1. zinc-blende GaSb in No. 216, N_i: HSE06 distance from the N atom to its nearest neighbour, Ga (charge 0) 1.88 Å, distance from the N atom to its nearest neighbour, Ga (charge -1) 1.85 Å
2. ZnInGaO4 in No. 160, N_O, at the 3a Wyckoff position with 3 Ga nearest neighbours, average distance 1.91 Å: DD-RSH-CAM distance from the N atom to its nearest neighbour, Ga (charge +1) 2.01 Å, displacement of the N atom from the lattice site (charge +1) 0.02 Å, distance from the N atom to its nearest neighbour, Ga (charge 0) 1.94 Å, displacement of the N atom from the lattice site (charge 0) 0.02 Å, distance from the N atom to its nearest neighbour, Ga (charge -1) 1.88 Å, displacement of the N atom from the lattice site (charge -1) 0.09 Å